Computed values

Y2Pt2Al (C2/c) by DFT-r2SCAN => ratio of absorption cross-section to particle volume for a small sphere suspended in water at wavelengths of 400 to 700 nm 24 μm²/μm³, ratio of absorption cross-section to particle volume for a small sphere suspended in water at wavelengths of 700 to 1350 nm 5.1 μm²/μm³